r2SCAN+SOC predicts that monoclinic C6Br2N4S2 in P2_1/c, #14 (under 6 GPa) has a conduction-band effective mass of 1.33 m₀.
DFT-r2SCAN predicts that orthorhombic BaNb2O6 in Pmma, #51 (under biaxial strain of +2.4% in the (001) plane, other dimensions fixed) (remark: doubtful: the result may have an error that comes from the set-up or the analysis) has a conduction-band effective mass of 0.68 m₀.
DFT-r2SCAN gives trigonal Ca5TaSb3O15 in P3m1, #156 a conduction-band effective mass of 0.44 m₀.
DFT-PBEsol gives monoclinic In2O3 in C2/m, #12 (constrained to the Sc2O3 lattice) a conduction-band effective mass of 0.18 m₀. In experiments on unstrained In2O3 (Ia-3), the electron mass is 0.3 m_e (crystalline).
LAK predicts that monoclinic HfPoSe4 in P2/m, #10 (remark: doubtful) has a conduction-band effective mass of 0.30 m₀.
PBEsol+U+SOC gives tetragonal Ag2UF8 in I4/mmm, #139 (remark: doubtful) a conduction-band effective mass of 8.80 m₀.
WC gives trigonal GaBN2 in P3m1, #156 ((0001) plane strained biaxially by +2%) a conduction-band effective mass of 0.35 m₀.
DFT-PBEsol gives rhombohedral Al3B4N7 in R3m, #160 (uniaxial strain ε = +0.5% along [11-20]) (remark: doubtful) a conduction-band effective mass of 0.42 m₀.